{"formula": "YMn0.25Mo0.75B4", "sg": "Pbam", "case": "random substitutional alloy", "xc": "r²SCAN", "mean nearest neighbour distances (Mo–Mo) [Å]": 2.48, "mean nearest neighbour distances (Mo–Mn) [Å]": 2.48, "mean nearest neighbour distances (Mo–B) [Å]": 2.36, "mean nearest neighbour distances (Mn–B) [Å]": 2.33}
{"formula": "GaAs0.364P0.636", "sg": "F-43m", "case": "random substitutional alloy", "xc": "r²SCAN", "mean nearest neighbour distances (Ga–P) [Å]": 2.37, "mean nearest neighbour distances (Ga–As) [Å]": 2.44}
{"formula": "In0.5Sc1.5Ge2O7", "sg": "C2/m", "case": "random substitutional alloy", "xc": "r²SCAN", "mean nearest neighbour distances (Sc–O) [Å]": 2.13, "mean nearest neighbour distances (In–O) [Å]": 2.18}
{"formula": "Sr0.625Ca0.375V4O9", "sg": "P4/n", "case": "random substitutional alloy", "xc": "r2SCAN+U", "mean nearest neighbour distances (Ca–O) [Å]": 2.46, "mean nearest neighbour distances (Sr–O) [Å]": 2.56}
{"formula": "Fe0.467Co0.533Ti2S4", "sg": "C2/m", "case": "random alloy", "xc": "r²SCAN", "remark": "One of its two starts of the spins gave no result, and may have been far lower, so its energies are only upper limits", "mean nearest neighbour distances (Fe–S) [Å]": 2.44, "mean nearest neighbour distances (Co–S) [Å]": 2.42}
{"formula": "Zn0.886Mg0.114Te", "sg": "P63mc", "case": "random substitutional alloy", "xc": "r2SCAN+rVV10", "mean nearest neighbour distances (Mg–Te) [Å]": 2.75, "mean nearest neighbour distances (Zn–Te) [Å]": 2.64}
{"formula": "CdGeP0.208As1.792", "sg": "I-42d", "case": "random substitutional alloy", "xc": "r2SCAN+rVV10", "mean nearest neighbour distances (Cd–As) [Å]": 2.63, "mean nearest neighbour distances (Cd–P) [Å]": 2.56, "mean nearest neighbour distances (Ge–As) [Å]": 2.43, "mean nearest neighbour distances (Ge–P) [Å]": 2.35}
{"formula": "Ni1.5Al2.5C3", "sg": "R-3m", "case": "random substitutional alloy", "xc": "r²SCAN", "mean nearest neighbour distances (Al–C) [Å]": 2.05, "mean nearest neighbour distances (Ni–C) [Å]": 2.03}